| crystal | symmetry | system | method | result |
|---|---|---|---|---|
| PdMnF6 | R-3 | - | r2SCAN+rVV10 | largest atom-resolved magnetic moment 2.37 Bohr magnetons; magnetization 0.12 T; energy change from FM to the most stable non-FM ordering -27 meV per magnetic atom |
| BiGa15N16 | Im-3m | - | r2SCANh | heat of formation -0.05 eV/atom |
| W4Co2C | Fd-3m | - | DFT-r2SCAN | volumetric mass density 16.13 g cm⁻³; signed distance to the hull of all other phases (positive above) 50 meV atom⁻¹; energy of cohesion 6.99 eV/atom; D(E_F) 0.42 per eV per atom |
| SnAu2Y2 | P4_2/mnm | - | r2SCAN+rVV10 | rigidity modulus 39 GPa; Young's modulus E 102 GPa |
| ZnBa2Sb2 | Ibam | temperature: 300, doping: 20 | DFT-r2SCAN | Fermi surface complexity factor at 300 K for an electron concentration of 10²⁰ cm⁻³ 1.8; best-to-worst-axis S²σ ratio at 300 K, at the electron concentration that maximises the best-axis S²σ 2.2; p-type N_v*K* at 300 K and a carrier density of 10²⁰ cm⁻³ 1.9; peak σS² along the most favourable axis relative to σS² along the least favourable axis at equal p-type doping (300 K) 2.6 |
| Ga3CuPr | I4mm | - | r2SCAN+rVV10 | volumetric mass density 7.48 g cm⁻³; signed distance to the hull of all other phases (positive above) -39 meV atom⁻¹; D(E_F) 0.27 per eV per atom |
| (111) CaB4 surface | P4/mbm | - | r2SCAN+rVV10 | workfunction 3.40 eV |
| CoY2BaO5 | Pnma | - | r2SCAN+U | volumetric mass density 6.06 g cm⁻³; signed distance to the hull of all other phases (positive above) -2 meV atom⁻¹ |
| (001) Ti8C4N3 surface | C2/m | sites: 1 | RPA, on RPBE's structures | oxygen adsorption energy in the random phase approximation -3.18 eV |
| Al3Hf5N | P6_3/mcm | carbon interstitial | DFT-r2SCAN | binding energy E_b of one inserted C atom 0.11 eV; relaxation volume Ω_rel of an interstitial carbon atom 2.3 Å³; C-induced change in net cell magnetic moment (one atom added) 0.00 Bohr magnetons |
| ordered W0.875Mo0.125 | R-3m | dilute Fe impurity | DFT-r2SCAN | solution enthalpy ΔH_sol of iron 0.71 eV; solution energy of Fe referenced to its chemical potential at saturation 0.71 eV; change in supercell volume due to one Fe atom -3.0 Å³ |
| SnAlCuS4 | Imma | - | DFT-r2SCAN | total magnetic moment per atom 0.00 μ_B/atom |